DFT results

amorphous InGaZnO4 with a low mass density of 5.53 g cm⁻³, Zn atom (bonded to 5 O; to 4 O without the defect; 2.33 Å from the defect) at interstitial H (charge -1; as a hydroxyl; nearest metals Zn at 2.3 Å, In at 2.6 Å, Zn at 2.9 Å, In at 2.9 Å and Ga at 2.9 Å) by DFT-r2SCAN (remark: not checked against measurements; a learned potential made the glass; metals trap two of the electrons, and in HSE06 such forms are almost never as stable as charge +1; without the cell's charged background, about 0.2 eV higher per unit of positive charge; with the core hole its sign may differ) -> initial-state Zn 1s binding-energy shift (relative to its element's mean in the defect-free film) -0.07 eV, initial-state Zn 1s binding-energy shift (relative to the same atom without the defect) -0.60 eV